DFT results

cubic perovskite cesium tin trichloride
functional: r²SCAN+rVV10
ΔHf: -1.70 eV atom⁻¹

molybdenum monocarbide (F-43m, #216)
functional: r2SCAN
ΔHf: 0.42 eV atom⁻¹
observed: MoC (phase not stated): formation enthalpy = -2 kcal/mol (298 K)

La5AsS4 (Immm)
functional: r2SCAN
ΔHf: -2.32 eV atom⁻¹

Mg2RuO4 (P4122, #91)
functional: r2SCAN
ΔHf: -2.19 eV atom⁻¹

K2Ti(OH)6 (R-3, #148)
functional: r2SCAN
ΔHf: -1.71 eV atom⁻¹

Rb4CuSi2O7 (P-1)
functional: r²SCAN+U
ΔHf: -2.32 eV atom⁻¹

Ti5CuBi3 (P63/mcm, #193)
functional: r2SCAN
ΔHf: -0.22 eV atom⁻¹

Gd2Co7-type La2Ni7
functional: r2SCAN
ΔHf: -0.26 eV atom⁻¹
observed: La2Ni7 (P63/mmc): formation enthalpy = -216 kJ/mol

ErFe2Co3 (P6/mmm)
functional: r2SCAN
ΔHf: -0.18 eV atom⁻¹

HgSbP (I212121, #24)
functional: r2SCAN
ΔHf: 0.08 eV atom⁻¹

CaNiIn5 (P4/mmm, #123)
functional: revTPSS
ΔHf: -0.26 eV atom⁻¹

K3SbO4 (P2/c)
functional: r2SCAN
ΔHf: -1.70 eV atom⁻¹

La2ZnNiO6 (R-3, #148)
functional: r²SCAN+U
ΔHf: -2.55 eV atom⁻¹

LiBH3 (P21/c, #14)
functional: r²SCAN+rVV10
ΔHf: -0.37 eV atom⁻¹

wurtz-stannite Ag2CdSiS4
functional: r²SCAN+rVV10
ΔHf: -0.56 eV atom⁻¹

Cr2TiO5 (Cmcm)
functional: r2SCAN
ΔHf: -2.74 eV atom⁻¹

CaFe2Si4O12 (C2, #5)
functional: r²SCAN+U
ΔHf: -2.80 eV atom⁻¹

YIn2Pb (P4/mmm, #123)
functional: r2SCAN
ΔHf: -0.46 eV atom⁻¹

SrBi2Mo4O16 (C2/c, #15)
functional: r²SCAN+rVV10
ΔHf: -2.17 eV atom⁻¹

Li2CaSiSe4 (I-42m, #121)
functional: r²SCAN+rVV10
ΔHf: -1.32 eV atom⁻¹

MnV2O4 (Fd-3m, #227)
functional: r2SCAN
ΔHf: -2.48 eV atom⁻¹

Fe3Ge2 (R-3m)
functional: r2SCAN
ΔHf: -0.04 eV atom⁻¹

CeY4S7 (Cm, #8)
functional: r2SCAN
ΔHf: -2.38 eV atom⁻¹

Mn2V3O8 (C2/m, #12)
functional: r²SCAN+U
ΔHf: -2.35 eV atom⁻¹